First-principles data

Calculations on a Σ5(310) grain boundary in Cu with S in hole 1, in a 2-fold cell with LDA (CP2K, unrelaxed, basis: double-ζ polarised) yield a specific resistance AR of 0.41 fΩ m².